compound	symmetry	system	method	remark	result
amorphous SiO2 with 4.1 OH per nm²	-	etch step (*O)3Si(OH) + HI(g) → (*O)3SiI + H2O(g) (HI replacing OH), at a site where one Si atom starts bonded to O at 1.59, O at 1.61, O at 1.64, O at 1.65 Å, 1.45 nm² cell	HSE06-D3(BJ)//r2SCAN+rVV10	not checked against measurements; one patch of a glass that a learned potential made; one site of one small amorphous model; the surface is metastable, as it has a lower form	binding energy of the reactant on the surface before reaction (negative if bound) -0.42 eV; energy change of reaction, separated reactants to products after desorption 0.65 eV; final-state energy before desorption, relative to the separated reactants 0.03 eV; energy to desorb the gaseous product 0.62 eV
gas-phase dissociative ionization e⁻ + HfCp(NH2) → HfCp + NH2⁺ + 2 e⁻	-	-	ωB97M-V//ωB97X-D3(BJ)	not checked against measurements; spin-contaminated	0 K thermochemical limit for the reaction 15.63 eV
interstitial H in amorphous In-Ga-Zn-O with an In:Ga:Zn atomic ratio of 2:1:2	-	-	HSE06 hybrid DFT	a learned potential made the glass; not checked against measurements; in r2SCAN it would probably ionise first at some sites	standard deviation of the minimum single-jump activation energy across sites (H hopping among metals, charge -1) 0.30 eV
bare TiN(100)	-	O atom (bonded to C; O-C 1.15 Å) of intact adsorbed W(CO)6, coverage 0.86 per nm²	r2SCAN ΔSCF on r2SCAN+rVV10 geometries	its lab check passed, but had no case like this; a charge-transfer final state, so the main line may lie higher	BE(O 1s) relative to the Fermi edge with single-line experimental calibration 533.12 eV
HfO2	P21/c	baddeleyite structure, axes a < b < c, β = 100°, in tension along [001], other stresses relaxed	r2SCAN meta-GGA	-	strain perpendicular to both the pulling direction and [010] at 7.8% axial extension -0.5 %
bare Mo(110)	-	surface Mo atom (bonded to 10 Mo, and to Cl of the adsorbate; level with the adsorbate-free surface's top heavy atom; one of 2 alike) beside reacted AlMe2Cl (split into C2H6Al (on Mo) and Cl (on Mo)), coverage 0.89 per nm²	r2SCAN+rVV10	other products may be lower	shortest Mo–Mo bond length 2.67 Å; largest bond length d(Mo–Mo) 3.15 Å; bond length between surface Mo and adsorbate Cl 2.56 Å
TaClBr4⁺(g) dissociating from its rearranged geometry to TaBr4⁺(g) and Cl(g)	-	-	ωB97M-V//ωB97X-D3(BJ)	not checked against measurements	dissociation energy D_0 1.11 eV
a-In–Ga–Zn–O with cation ratio In:Ga:Zn = 2:1:1	-	O atom (bonded to 2 In and 1 Ga; 2.87 Å from the defect) at interstitial H (charge +1; as a hydroxyl; nearest metals Ga at 2.3 Å, Zn at 2.5 Å, In at 2.7 Å, Ga at 2.7 Å and Zn at 2.8 Å)	HSE06 on r2SCAN geometries	such values missed their lab check; a learned potential made the glass	C_Q (e²qQ/h) of ¹⁷O 5.56 MHz
amorphous In-Ga-Zn oxide (In:Ga:Zn = 2:2:1)	-	O atom (bonded to 1 In and 2 Zn; 3.81 Å from the defect) at interstitial H (charge -1; as a hydroxyl; nearest metals Ga at 2.4 Å, In at 2.6 Å, In at 2.7 Å, In at 3.2 Å and In at 3.2 Å)	r2SCAN meta-GGA	such values missed their lab check; a learned potential made the glass; metals trap two of the electrons, and in HSE06 such forms are almost never as stable as charge +1; includes a lasting rearrangement of the glass	C_Q (e²qQ/h) of ¹⁷O 4.06 MHz; asymmetry parameter η of the electric field gradient tensor 0.80
an extra Cu atom in amorphous ZnSnO3	-	charge +2, mean over cells' lowest sites	r2SCAN meta-GGA	this method missed its lab check; a learned potential made the glass	NN distance around Cu 1.88 Å
monoclinic (P21/c) ZrO2 with N on 3.12% of the anion sites and H on 3.12% of the anion sites	-	σ = 0, Zr32O60N2H2 supercell	r2SCAN+rVV10	-	average effective coordination number of Zr 6.7; mean bond length of zirconium atoms 2.143 Å; average effective coordination number of O 3.4; mean bond length of oxygen atoms 2.143 Å; average effective coordination number of N 3.9; mean bond length of nitrogen atoms 2.139 Å
supported Rh_5 cluster on Ru(0001) with a quarter-monolayer (2×2) adlayer of hcp-site O	-	lowest-energy 3D or upright configuration	r2SCAN+rVV10	the program warned about an electronic state; the slab's magnetism may be an artefact	r_min(Rh-Rh) within the cluster 2.45 Å; d_min to surface O 2.01 Å; overall charge state of the cluster from Bader charge analysis 0.38 e; Σm_Hirshfeld over the cluster atoms (spin only) 3.3 Bohr magnetons; adhesion energy relative to the free cluster frozen in its supported geometry (positive = bound) 10.23 eV
NbAs (niobium arsenide)	I4_1md, tetragonal	freestanding 0.59-nm-thick (001)-oriented thin film, non-symmetric slab, 4 layers of atoms, niobium-terminated upper face decorated with ordered nitrogen adatoms at an areal density of 8.3 nm⁻²	r2SCAN meta-GGA	not checked against measurements; for the clean film: magnetic here, unlike the bulk, perhaps spuriously	adsorption energy per N atom relative to ½ N2 (negative = bound, no ZPE) -0.65 eV
a-SiC:H with 42 at.% H (modeled as Si40C44H60)	-	reaction Si-H + H2O → Si-OH + H2 of one molecule with one Si-H bond, for a single 1.49 Å bond chosen for its low-energy transition state, bond lengths at the attacked atom Si–H 1.49 Å and Si–C 1.85, 1.93 and 1.97 Å, departing H bound to 1 Si	PBE0-D3(BJ) on r2SCAN+rVV10 geometries	not checked against measurements; the glass is a bond-switching model	pre-reactive complex energy relative to the separated reactants (free molecule and empty glass) -0.21 eV
Nb5Se4 (niobium selenide)	I4/m, tetragonal	DFT-r2SCAN optimised crystal structure	r2SCAN + Boltzmann transport with a constant relaxation time	this method missed its lab check on Hall coefficients for a constant mean free path	ordinary Hall coefficient R0 at 295 K in a weak field parallel to a (negative for electron-like carriers) -2.22 ×10⁻¹⁰ m³/C; ordinary weak-field Hall coefficient at 295 K with the field along the c axis (negative for electron-like carriers) -6.20 ×10⁻¹⁰ m³/C; direction-averaged initial slope dρ_H/dB of the ordinary Hall resistivity at 295 K (negative if electron-like) -3.55 ×10⁻¹⁰ m³/C
BeSe (beryllium selenide)	F-43m, cubic	intrinsic stacking fault (ISF) on (111), repeat distance 51 Å	r2SCAN meta-GGA	not checked against measurements; a shift away from the gap comes only from the repetition	computed bandgap narrowing -0.016 eV; ΔE_VBM (E_VBM minus that of the perfect crystal) 0.017 eV; CBM shift relative to the perfect crystal 0.033 eV